DFT results

- V3WCr (001) (C2/m), 5.8 Å thick film: r2SCAN surface energy σ 3.20 J m-2
- hcp aluminium (10-11) (P6_3/mmc), 19.6 Å thick film: HSE06 (remark: doubtful: it includes the strain energy of another functional's geometry) surface energy σ 0.87 J m-2 [measured: Al (Fm-3m): mean surface energy = 1.12 J/m²]
- Ca8PtIn2 (001) (C2/m), 6.7 Å thick film: HSE06 (remark: doubtful: it includes the strain energy of another functional's geometry) surface energy σ 0.68 J m-2
- NbSi (001) (P2_13), 7.5 Å thick film: r²SCAN+rVV10 surface energy σ 2.22 J m-2
- BaScAgS2Se (110) (Cmcm), 3.8 Å thick film: MACE-MPA-0 (machine-learned potential) surface energy σ 0.49 J m-2
- Pt2Pd3Zn2 (100) (C2/m), 4.4 Å thick film: PBEsol surface energy σ 1.98 J m-2
- rutile VO2 (P42/mnm), (100) surface, 9.1 Å film: PBEsol surface energy σ 0.71 J m-2
- Ba3Cu2Si4 (110) (C2/m), 7.7 Å thick film: WC (remark: doubtful: it includes the strain energy of another functional's geometry) surface energy σ 0.78 J m-2
- Li2SrAsH (100) (Cmcm), 4.2 Å thick film: PBEsol surface energy σ 0.72 J m-2
- Mn2Ga5 (100) (P4/mbm), 4.3 Å thick film: LDA (remark: doubtful: it includes the strain energy of another functional's geometry) surface energy σ 1.56 J m-2
- NiCuAl2 (11-20) (R3m), 8.2 Å thick film: EAM (force field) surface energy σ 1.33 J m-2
- Fe4Pt (110) (I4/m), 9.2 Å thick film: PBEsol surface energy σ 2.96 J m-2
- Pt2Au3 (10-11) (R-3m), 9.8 Å thick film: SG4 (remark: doubtful: it includes the strain energy of another functional's geometry) surface energy σ 1.62 J m-2
- CaVGe3 (P63/mmc), (11-20) surface, 6.1 Å film: HSE06 (remark: doubtful: it includes the strain energy of another functional's geometry) surface energy σ 1.36 J m-2
- Ag6Cu (11-20) (R-3), 7.5 Å thick film: PBEsol surface energy σ 1.24 J m-2
- Cs2PbBr4 (100) (C2/m), 12.5 Å thick film: PBEsol surface energy σ 0.13 J m-2
- TiMo (010) (Pmmn), 8.9 Å thick film: PBEsol surface energy σ 2.48 J m-2
- LaSbO4 (C2/c), (001) surface, 4.1 Å film: r²SCAN+D4 surface energy σ 0.91 J m-2
- Sr3Ca4 (101) (I4/mmm), 9.0 Å thick film: r2SCAN surface energy σ 0.46 J m-2
- Sc5Co4Cu (P4/mmm), (110) surface, 8.7 Å film: PBEsol surface energy σ 1.76 J m-2
- Ta7V6 (10-11) (R-3m), 12.9 Å thick film: r²SCAN+rVV10 surface energy σ 3.11 J m-2
- hexagonal close-packed elemental barium (0001), 3.6 Å thick film: PBEsol surface energy σ 0.41 J m-2
- sodium nickel dioxide (010) (P2_1/c), 7.5 Å thick film: PBEsol surface energy σ 1.09 J m-2
- Heusler HfPd2Sn (110), 6.9 Å thick film: HSE06 (remark: doubtful: it includes the strain energy of another functional's geometry) surface energy σ 1.46 J m-2
- ScPdGa (11-20) (P-6m2), 6.5 Å thick film: HSE06 (remark: doubtful: it includes the strain energy of another functional's geometry) surface energy σ 1.65 J m-2
- Y2ScN3 (Immm), (010) surface, 4.8 Å film: r2SCAN surface energy σ 1.08 J m-2
- Ni3Si4 (001) (C2/m), 13.5 Å thick film: r2SCAN surface energy σ 1.65 J m-2
- Mg2Ag3In (010) (Cmmm), 20.8 Å thick film: PET-OMat-S (machine-learned potential) surface energy σ 0.56 J m-2
- CoNiGe (10-10) (P-62m), 5.7 Å thick film: r2SCAN surface energy σ 1.57 J m-2
- RhPd4 (10-11) (R-3m), 9.4 Å thick film: r2SCAN surface energy σ 1.87 J m-2
- Mo8Ru (110) (I4/mmm), 19.8 Å thick film: HSE06 (remark: doubtful: it includes the strain energy of another functional's geometry) surface energy σ 3.31 J m-2
- Y5Sn3 (101) (I4/mcm), 10.8 Å thick film: r2SCAN surface energy σ 0.98 J m-2